First-principles data

Task: estimate the HSE06 result for a complex of a barium-for-hafnium substitution and a zirconium-for-hafnium substitution in m-hafnium(IV) oxide (charge -1, spin 1/2, about C1 symmetry, nucleus: O with 3 Hf at 2.05 to 2.12 Å, 2.66 Å from the atom with the most spin) (remark: this charge is never the stable one).
Answer: net p spin on the atom (in its PAW sphere) 0.019 electrons